1. LuSc3C3 (space group Cc): hybrid DFT (HSE06) calculated density 5.870 g/cm^3, average nearest-neighbour interatomic distance 2.245 angstrom, a 7.312 angstrom, lattice parameter b 10.31 angstrom, c 6.348 angstrom, β (conventional cell) 125.1 degrees
2. Ca2MgIn3Zn8 (space group P-4m2): DFT (r2SCAN) calculated density 5.800 g/cm^3, average nearest-neighbour interatomic distance 2.706 angstrom, a 6.955 angstrom, c 5.753 angstrom, average distance from Mg to its 10 nearest neighbors 2.804 angstrom, average distance from In to its 10 nearest neighbors 2.956 angstrom